monoclinic ZrO2 [P21/c], Si on Zr's site next to Sr on Zr's site, charge -1, spin 1/2, about C1 symmetry, nucleus: Zr with 7 O at 2.08 to 2.27 Å, 2.27 Å from the atom with the most spin
functional: HSE
remark: this charge is never the stable one
e²qQ/h (⁹¹Zr): -35.2 MHz
asymmetry of the EFG tensor: 0.07
spin-up minus spin-down electron count in the atom's Voronoi cell: -0.015 electrons
PAW-sphere s spin population of the atom: -0.003 electrons
site-projected net spin of p character (PAW sphere): -0.001 electrons
integrated d spin density inside the atomic PAW sphere: -0.010 electrons